DFT results

Compound  Symmetry  System  Functional  Result
HfWN$_2$  P$\bar{6}$m2  (11$\bar{2}$0) face, t$_{film}$ = 5.8 Å  DFT (PBEsol)  density of states N(E) averaged over approximately E$_F$ ± 0.2 eV 0.600 states/eV per atom
LiMoC$_2$  R$\bar{3}$m  (11$\bar{2}$0) face, t$_{film}$ = 9.2 Å  DFT-LDA  density of states N(E) averaged over approximately E$_F$ ± 0.2 eV 0.400 states/eV per atom
ZrN  P63/mmc  (10-10) surface, 5.5 Å film  DFT (PBE)  density of states N(E) averaged over approximately E$_F$ ± 0.2 eV 0.308 states/eV per atom
In2Te3  R-3m  sheet, 3 layers  PBEsol+D3  density of states N(E) averaged over approximately E$_F$ ± 0.2 eV 0.323 states/eV per atom
TiMoC  P3m1  (11$\bar{2}$0) face, t$_{film}$ = 4.5 Å  DFT (PBE)  density of states N(E) averaged over approximately E$_F$ ± 0.2 eV 0.816 states/eV per atom
alpha-TiCl3  R-3  sheet, 1 layer  PBE+D3(BJ)  density of states N(E) averaged over approximately E$_F$ ± 0.2 eV 0.686 states/eV per atom; spin polarization near E$_F$ 99.99 %; maximum site-projected spin moment 0.835 μB
SrCu4As2  R-3m  (10-10) surface, 6.1 Å film  r2SCAN meta-GGA  density of states N(E) averaged over approximately E$_F$ ± 0.2 eV 0.339 states/eV per atom
TaGa$_3$  -  slab cut parallel to the (100) plane, roughly 10 Å in thickness, outermost Ga sites occupied by Pd  DFT (PBE)  density of states N(E) averaged over approximately E$_F$ ± 0.2 eV 0.724 states/eV per atom
YCl  R$\bar{3}$m  2D form, 2 layers thick  DFT-LDA  density of states N(E) averaged over approximately E$_F$ ± 0.2 eV 1.501 states/eV per atom
MoSi2-type Hf$_2$Cu  I4/mmm  (001) face, t$_{film}$ = 16.8 Å  r2SCAN meta-GGA  density of states N(E) averaged over approximately E$_F$ ± 0.2 eV 1.296 states/eV per atom
LaC2  -  (001) film, about 13 Å thick, with Ge for the outermost C  PBE+D3(BJ)  density of states N(E) averaged over approximately E$_F$ ± 0.2 eV 0.344 states/eV per atom
tetrataenite (NiFe)  -  (110) face, t$_{film}$ = 7.0 Å  r2SCAN meta-GGA  density of states N(E) averaged over approximately E$_F$ ± 0.2 eV 0.886 states/eV per atom; spin polarization near E$_F$ -72.51 %; maximum site-projected spin moment 3.239 μB
L12 AuCu3  Pm-3m  (111) surface, 12.9 Å film  DFT (PBE)  density of states N(E) averaged over approximately E$_F$ ± 0.2 eV 0.271 states/eV per atom
TiCoSi  Pnma  (100) surface, 9.1 Å film  DFT-LDA  density of states N(E) averaged over approximately E$_F$ ± 0.2 eV 0.819 states/eV per atom
PdPtTe$_2$  P$\bar{3}$m1  (11$\bar{2}$0) face, t$_{film}$ = 4.2 Å  DFT (PBEsol)  density of states N(E) averaged over approximately E$_F$ ± 0.2 eV 1.145 states/eV per atom
NiCo$_2$Si$_6$  P$\bar{3}$m1  (11$\bar{2}$0) face, t$_{film}$ = 7.5 Å  DFT (PBEsol)  density of states N(E) averaged over approximately E$_F$ ± 0.2 eV 0.543 states/eV per atom